oxygen interstitial (O_i) in low-density amorphous InGaZnO4, density 5.53 g/cc, where, in charge state 0, a peroxide bond joins an O lying 1.96 Å from Zn and 2.13 Å from In to an O lying 2.18, 2.24 and 2.33 Å from three In atoms by r2SCAN (remark: a learned potential made the glass; not checked against measurements, and a related check on crystals missed; the RPA puts such levels lower in energy; one site in one model; includes a lasting rearrangement of the glass) => (2−/0) thermodynamic transition level below the conduction band edge 0.75 eV
monoclinic ZrO2, Zr-site Al paired with a H interstitial (Al_Zr–H_i), charge +1, spin 1/2, about C1 symmetry, nucleus: Zr with 7 O at 2.02 to 2.33 Å, 2.14 Å from the atom with the most spin by HSE06 (remark: a lower, rearranged state exists; the isotropic part is numerically unsure by about 3 MHz; the isotropic part lacks core polarization) => smallest-magnitude principal value of the ⁹¹Zr hyperfine tensor 12.0 MHz, ⁹¹Zr principal hyperfine coupling constant of intermediate magnitude 13.2 MHz, ⁹¹Zr hyperfine interaction tensor eigenvalue of greatest magnitude 14.1 MHz
Cu (Fm-3m), ordered alloy with Pt on 1 of 16 Cu sites, neutral Cu15Pt cell of symmetry Im-3m, in tension along [110], other stresses relaxed by PBEsol => σ_true at 10% tensile strain 5.11 GPa
gas-phase oxidative addition Ru(cymene) + CH3OH → RuH(cymene)(CH3O), cymene: p-cymene by transition-state theory with Eckart tunneling on PBE0-D3(BJ)//ωB97X-D3(BJ) (ωB97X-V for some structures) (remark: the same calculation in ωB97M-V missed its lab check on rates; needs a change of spin, so may be far slower; another path, which needs no crossing of spins, may set the rate; may be far slower at low pressure) => decadic logarithm of the infinite-pressure rate coefficient in cm³ s⁻¹ molecule⁻¹ for the singlet route at 100 °C -15.0, decadic logarithm of the infinite-pressure rate coefficient in cm³ s⁻¹ molecule⁻¹ for the singlet route at 200 °C -15.2, decadic logarithm of the infinite-pressure rate coefficient in cm³ s⁻¹ molecule⁻¹ for the singlet route at 300 °C -15.3, decadic logarithm of the infinite-pressure rate coefficient in cm³ s⁻¹ molecule⁻¹ for the singlet route at 400 °C -15.3
amorphous indium-gallium oxide (1:5 In:Ga), O atom (bonded to 3 Ga; to 2 Ga without the defect; 3.54 Å from the defect) at interstitial H (charge -1; as a hydroxyl; nearest metals Ga at 2.5 Å, Ga at 2.6 Å, Ga at 2.8 Å, Ga at 3.0 Å and Ga at 3.2 Å) by HSE06 on r2SCAN geometries (remark: such values missed their lab check; a learned potential made the glass; metals trap two of the electrons, and in HSE06 such forms are almost never as stable as charge +1; includes a lasting rearrangement of the glass) => oxygen-17 quadrupolar coupling C_Q 3.29 MHz
transition state of the gas-phase ligand exchange Ir(acac)3 + BH3 → IrH(acac)2 + BH2OC(CH3)(CHC(CH3)(O)), singlet path, step 1 of 2; acac: acetylacetonate by ωB97X-D3(BJ) => B–O distance (bond formed in the reaction) 1.56 Å, B-O Mayer bond order (bond formed by the reaction) 0.65
intermediate of the gas-phase silylation Ir(cod)Cp + SiH4 → Ir(SiH3)(cod) + CpH, singlet, whose only reacting bonds are the old Ir-C and the new Ir-Si; cod: 1,5-cyclooctadiene by ωB97X-D3(BJ) => H–C distance (bond formed in the reaction) 2.60 Å, H-C Mayer bond order (bond formed by the reaction) 0.00
cyclo[C(CH)CHCHCHCH]* → cyclo[C(C)CHCHCHCH]* + H* on Rh(100) by harmonic transition-state theory on rev-vdW-DF2 (remark: this method missed its lab check on barriers) => log10 k_f(200 °C) in s⁻¹ 8.4, log10 k_f(300 °C) in s⁻¹ 9.2, log10 k_f(400 °C) in s⁻¹ 9.9, log10 k_b (s⁻¹ per site, unit coverages) at 300 °C 7.4
amorphous gallium-zinc oxide (1:2 Ga:Zn), Zn atom (bonded to 4 O at 1.89 to 2.12 Å), quenched structure 7, no defects by HSE06 on r2SCAN geometries (remark: such values missed their lab check; a learned potential made the glass) => ⁶⁷Zn quadrupole coupling constant (C_Q) 21.5 MHz
Ru(CO)4 on O-precovered Ru(0001) (10.1 O/nm²), A = 1.59 nm² by RPBE//rev-vdW-DF2 (remark: the same calculation in rev-vdW-DF2 missed its lab check on clean surfaces; a ligand is bound by another atom than usual; an adsorbed state may be short-lived; it may split as it lands; the clean surface's cell may differ in width) => adsorption energy relative to that on the clean surface (positive = destabilized) 1.50 eV
vacant N site near the interface of Si3N4 on both polar faces of Al0.25Ga0.75N, Al0.25Ga0.75N side of interface 2, the N-face (000-1) of Al0.25Ga0.75N facing Si3N4, 5.9 Å in, 2 Al and 2 Ga neighbours by HSE06 (remark: one site in one model; this method missed its lab check) => ε_vert(+1→0) − E_VBM(Al0.25Ga0.75N) 4.08 eV, Franck-Condon shift in the final state of the +1 → 0 charge transition 0.70 eV, ε_vert(0→+1) − E_VBM(Al0.25Ga0.75N) 2.58 eV, Franck-Condon shift in the final state of the 0 → +1 charge transition 0.80 eV, configuration coordinate displacement ΔQ for the +1/0 transition 2.9 amu^½ Å
cubic Y2O3 (Ia-3), O-site N paired with O-site N (N_O–N_O), charge +1, spin 1/2, about C2 symmetry, nucleus: O with 4 Y at 2.23 to 2.35 Å, 3.52 Å from the atom with the most spin, mean of 2 alike by HSE06 => smallest-magnitude principal value of the ¹⁷O hyperfine tensor 0.04 MHz, ¹⁷O principal hyperfine coupling constant (middle by magnitude) -0.05 MHz, largest-magnitude principal value of the ¹⁷O hyperfine tensor -0.78 MHz, core contribution to the ¹⁷O Fermi contact term 0.10 MHz
elementary step cyclo[CCHCH2CHCCHCH2CH]* + O* -> cyclo[CCCH2CHCCHCH2CH]* + OH* on the Pt(111) surface by harmonic transition-state theory on optB88-vdW//rev-vdW-DF2 (remark: the same calculation in rev-vdW-DF2 missed its lab check on barriers) => 200 °C forward rate constant per site at unit coverages, log10(k/s⁻¹) -1.2, 300 °C forward rate constant per site at unit coverages, log10(k/s⁻¹) 1.5, 400 °C forward rate constant per site at unit coverages, log10(k/s⁻¹) 3.3, log10 k_b (s⁻¹ per site, unit coverages) at 300 °C 3.5
H-terminated Ge(110), reaction SiH3CH3(g) + H* → SiH2CH3* + H2(g) (exchange with a surface group; the two bonds swap partners) at a surface Ge atom, surface supercell of 1.36 nm² by ωB97M-V//r2SCAN+rVV10 with a CCSD(T) cluster correction (remark: not checked against measurements) => pre-reaction adsorption energy, negative when bound -0.24 eV, ΔE_rxn from the separated reactants to the separated products -0.30 eV, reaction energy from separated reactants to adsorbed products, before desorption -0.34 eV, desorption energy of the gas-phase product 0.04 eV
Mg-substituted polar orthorhombic Hf0.75Zr0.25O2 with Mg on 3.12% of cation sites and 1.56% of the O sites vacant to compensate it, stress-free, single Hf23Zr8MgO63 special quasirandom structure, collective polarization reversal through the Pbcm intermediate with oxygen crossing the cation planes by r2SCAN (remark: the same calculation in r2SCAN+rVV10 missed its lab check; real films switch at far lower fields) => forward intrinsic coercive field (maximum-slope estimate from the switching path) 17.1 MV/cm, intrinsic E_c from the steepest slope of the path (backward) 17.3 MV/cm
Co atom added to borophosphosilicate glass (3 B : 2 P : 14 Si), q = +1 e, Fermi level in mid-gap, arithmetic mean over the global-minimum sites of the cells by HSE06 on r2SCAN geometries (remark: not checked against measurements; the glass is a bond-switching model) => solution energy relative to a free Co atom -2.63 eV
anatase TiO2(001) fluorinated with 4.7 terminal F nm⁻², plus 3.1 HF nm⁻² adsorbed, removal of one surface atom as H2O(g), cell area 1.28 nm² by RPBE//r2SCAN+rVV10 (remark: not checked against measurements; a rebuilt layer, which a real surface needn't reach; an upper bound) => minimum removal energy over the sites sampled, any ligands coming from the surface 0.50 eV
Si(001)-(2×1):H surface (termination intact outside the sites involved), band of the rock of GeH3 bonded to Ge (2 modes per cell) at the reacting site after the step Ge2H6(g) → Ge2H5* + H* (at the two atoms of one dimer (bare Si and bare Ge)), simulation cell of 2.4 nm² by r2SCAN+rVV10 (remark: not checked against measurements; the product may have lower forms) => out-of-plane IR intensity per cell 7.9 km/mol
HCl on δ-Ni2Si(100) in the b < a < c setting, Ni-terminated, precovered with PF3 (2.9 nm⁻²), A = 1.05 nm² by r2SCAN+rVV10//rev-vdW-DF2 (remark: the same calculation in rev-vdW-DF2 missed its lab check on clean surfaces) => E_ads (negative if bound) -0.66 eV
(101) surface of α-cristobalite SiO2 with a single-silanol density of 4.9 nm⁻², N atom (in H5N2Si; bonded to H, N and Si) of the adsorbed product of the step O-SiH3* + N2H4 → O-SiH2(NHNH2)* + H2 (earlier: SiH3(NiPr2) binds at O-H and loses NiPr2 as HNiPr2), θ = 0.61 nm⁻² by PBEsol ΔSCF on r2SCAN+rVV10 geometries (remark: not checked against measurements; the product may have lower forms) => N 1s CLS vs. the N site with 2 H and one N as bonded neighbors in gas-phase N2H4 -0.61 eV
rutile SnO2 (P42/mnm), Sn-site Ge paired with a Sn vacancy (Ge_Sn–V_Sn), in the most stable geometry along its diffusion pathway by r2SCAN (remark: depends on the cell's size; a rival form or path lies close; an unsure charge correction; not checked against measurements) => trace of the relaxation volume tensor for q = -4, E_F at the VBM 2.0 Å³, Ω_rel for q = -4 with E_F at the conduction-band minimum -32.3 Å³
clean Si0.5Ge0.5(001)-(2×1) surface of a layer commensurate with the silicon lattice (−2.0% in-plane strain), reaction SiH3CH3(g) → SiH2CH3* + H* (dissociative adsorption; SiH2CH3 goes to the Ge atom and H to the Si atom) at the two atoms of one dimer (bare Si and bare Ge), surface supercell of 2.36 nm² by RPBE//r2SCAN+rVV10 (remark: not checked against measurements; one random arrangement of the alloy) => pre-reaction adsorption energy, negative when bound 0.10 eV, energy of the product relative to the separated reactants -1.13 eV
homogeneous gas-phase step Rh(Me-amd)(CO)2 + CH3 ⟶ Rh(CH3NC(CH2)NCH3)(CO)2 + CH4, with Me-amd = N,N'-dimethylacetamidinate, Me-amd: N,N'-dimethylacetamidinate by r2SCAN-D4//ωB97X-D3(BJ) (remark: the same calculation in ωB97M-V missed its lab check on activation energies) => activation enthalpy at 298 K relative to the separated reactants on the doublet surface 22.5 kJ/mol
rhombohedral LaAlO3 (R-3c), interstitial Mo, with the pure elements as reservoirs by r2SCAN with HSE06 band edges (remark: a lower state may be missing; not checked against measurements) => formation energy ΔE_f with the Fermi level at the center of the bandgap 8.48 eV, most stable charge state with the Fermi level at midgap 2 e
W substituting for Al at the coincidence interface of NiAl(110) with Ru(0001), one solute atom per 0.93 nm², matched at 8:15 surface cells, rotated by 30°, Ru strained by -0.2% and -2.2% by RPBE (remark: the same calculation in r2SCAN missed its lab check; an idealized interface, with no sites tried inside the Ru; the conductor would break within itself first) => solute-induced change in the work of separation per solute atom in the Rice-Wang model, solute on the NiAl side after fracture (negative = embrittling) 0.36 eV
amorphous GeSe, one N2 molecule, at one cell's bottleneck, in a ring of 8 Ge and 7 Se atoms, centred 2.31 Å from the nearest atom of the undisturbed glass, closest contact N to Ge 2.74 Å, at the transition state by r2SCAN+rVV10 (remark: a learned potential made the glass; bonds of the glass change; a lower path may be missing) => harmonic wavenumber ν̃ of the highest-frequency guest mode in a rigid glass matrix 2350 cm-1, guest harm. vib. freq. (2nd highest, glass fixed) 270 cm-1, harmonic vibrational frequency of the guest's 3rd highest mode with the glass atoms frozen 240 cm-1, ω_harm of the guest (4th highest mode, fixed host) 180 cm-1, ω_harm of the guest (5th highest mode, fixed host) 150 cm-1
amorphous In-Ga-Zn-O (In:Ga:Zn = 1:2:1), O atom (neighbours Ga at 1.84 Å (which has 3 O), Ga at 1.88 Å (5 O), Zn at 2.01 Å (4 O), Zn at 2.49 Å (5 O); 4.88 Å from the defect) at an O vacancy holding one H (charge 0; as H on metal; the missing O was bonded to 1 In and 2 Ga; nearest metals Ga at 1.8 Å, Ga at 2.3 Å, Ga at 3.1 Å, In at 3.4 Å and Ga at 3.5 Å) by LAK on r2SCAN geometries (remark: not checked against measurements; a learned potential made the glass; this form is never the stable one in HSE06) => oxygen-17 isotropic hyperfine coupling (HFC) -82.0 MHz, smallest-magnitude principal value of the ¹⁷O hyperfine tensor -67.0 MHz, principal ¹⁷O hyperfine coupling constant of intermediate magnitude -68.0 MHz, largest-magnitude principal value of the ¹⁷O hyperfine tensor -111 MHz
hydroxylated monoclinic HfO2(-111), with 2.3 terminal OH and 2.3 bridging OH per nm², band of the bend of OH bonded to two Hf (the lower in wavenumber of 2 such; one mode per cell) at the reacting site before the step O-H* + AlMe3 → O-AlMe2* + CH4, 1.3 nm² cell by PBEsol (remark: such values missed their lab check in r2SCAN+rVV10) => vibrational frequency in the harmonic approximation 1022 cm-1
As vacancy–F complex in the interface region of Al2O3 on the In-terminated (001) surface of InAs, 2.0 Å beneath interface 1 in InAs, upper cation-terminated (001) InAs–Al2O3 interface by HISS (remark: one site in one model; includes a wider rearrangement of the stack; the defect moves or rebonds away from this site; its depth differs with its charge; not checked against measurements) => reaction energy ΔE of passivation by atom exchange with F2 molecules, for a Fermi level in the middle of the InAs band gap (ΔE < 0 if exothermic) -3.38 eV, ΔE_r of passivation by HF releasing 1/2 H2 (ΔE_r < 0 exothermic), E_F = midgap of InAs -0.34 eV
glassy ZrF4, reaction Zr(acac)4* → Zr vacancy + Zr(acac)4(g) at a top Zr atom (originally bonded to 6 F), cell area 1.39 nm² by ωB97M-V//r2SCAN+rVV10 (remark: not checked against measurements; a state may be metastable; crowded by its periodic images; one site of one small amorphous model) => energy to desorb the etch product 2.65 eV
thermal ALD of Ir on Ir(111) using Ir(hfac)(CO)2 followed by (CH3)3CNH2, doses: 10 Pa for 2 s then 100 Pa for 10 s, with 5 s purges, hfac: hexafluoroacetylacetonate by a mean-field microkinetic model on optB88-vdW//rev-vdW-DF2 (worse than guessing on published processes) (remark: this model missed its lab check; the model has no sink for the precursor's carbon, so any that stays limits growth; no growth of Ir, with solid C favoured; that may be false, as this functional puts deposition too far uphill) => net number of Ir atoms deposited per unit area per cycle at 100 °C 0.00 atoms/nm², net number of Ir atoms deposited per unit area per cycle at 200 °C 0.00 atoms/nm², net number of Ir atoms deposited per unit area per cycle at 300 °C 0.0052 atoms/nm²
In2O3 in the amorphous phase, In atom (bonded to 5 O at 2.03 to 2.34 Å), quenched structure 5, no defects by r2SCAN (remark: such values missed their lab check, which had only other elements; a learned potential made the glass) => ¹¹⁵In C_Q -259 MHz, η_Q 0.69